Calculated properties

## HfZrIr2W2 intermetallic in Imm2
r2SCAN+D3(BJ) results
remark: doubtful: the cell and its end members may not have kept one structure
energy of mixing from HfZrW4 and HfZrIr4 in the F-43m structure: -72.63 meV/atom